compound & space group & system & method & remark & result \\
\hline
NbP$_{2}$Ta & Pc & (010) slab, film 4.7 angstroms in thickness & DFT-PBEsol & - & mean distance to the nearest neighbour 2.483 Å; distance between the film's outermost nuclei 3.799 Å; shortest distance between two atoms 2.443 Å \\
LaO$_{3}$Y & P3m1 & (11$\bar{2}$0) slab, film 5.7 angstroms in thickness & PW91 & doubtful: it includes the strain energy of another functional's geometry & surface energy 1.3 J/m2 \\
Al$_{3}$B$_{2}$GaN$_{6}$ & Cm & neutral missing Al atom (site 2 of 3), supercell size: 36 atoms, reference: pure elements & DFT-PBE & - & formation energy 7.5 eV \\
CoNiSi$_{4}$ & Pmmn & (100) slab, film 7.6 angstroms in thickness & DFT-r2SCAN & - & density of states within about 0.2 eV of the Fermi level 0.390 states/eV per atom \\
Cd4Mg3ZnTe8 & I-4m2 & - & DFT-r2SCAN & doubtful: it includes the strain energy of another functional's geometry & energy of mixing from CdZnTe2 and CdMgTe2 in the P-4m2 structure 3.314 meV/atom \\
CoCuSi2 & Pmc21 & (010) surface, 11.3 Å film & PET-OMat-S (machine-learned potential) & - & surface energy 1.5 J/m2 \\
LiGaSSe & Pmn21 & (100) surface, 7.8 Å film & DFT-PBEsol & - & mean distance to the nearest neighbour 2.339 Å; distance between the film's outermost nuclei 6.795 Å; shortest distance between two atoms 2.258 Å \\
tetragonal TlInSe2 & I4/mcm & Zn substituting for In, 1 in 8 & DFT-r2SCAN & - & lattice constant a 8.066 Å; lattice constant c 6.885 Å; mean distance from the doped site to its 4 nearest neighbours 2.522 Å; change in volume per atom -3.021 % \\
Sn2SiGeO8 & Immm & - & DFT-r2SCAN & - & volume 10 Å³/atom \\
C$_{3}$NbTa$_{2}$ & Immm & (010) slab, film 4.5 angstroms in thickness & DFT (LDA) & - & density of states within about 0.2 eV of the Fermi level 0.379 states/eV per atom \\
Al$_{3}$Ni$_{2}$Pt & Cmmm & - & SevenNet-0 (machine-learned potential) & - & volume 13 Å³/atom \\
Co$_{2}$FePd$_{2}$ & C2/m & (001) slab, film 10.4 angstroms in thickness & DFT-PBEsol & - & density of states within about 0.2 eV of the Fermi level 0.964 states/eV per atom; spin polarisation near the Fermi level -70.45 %; largest spin moment on one atom 2.827 μB \\
IrCo2Ga3 & P4/mmm & - & DFT-PBEsol & without LO-TO splitting & highest zone-center phonon 271 cm-1 \\
As$_{3}$Hg$_{2}$I & C2/c & - & MS2 & - & electron effective mass 0.15 m_e \\
rock-salt TiN & Fm-3m & neutral N vacancy, 32-atom cell, Ti-rich & PBE+rVV10L & doubtful: it includes the strain energy of another functional's geometry & formation energy -0.9 eV \\
GeO$_{4}$Ti & Pmmm & - & MACE-MPA-0 (machine-learned potential) & - & formation energy -2.5 eV/atom \\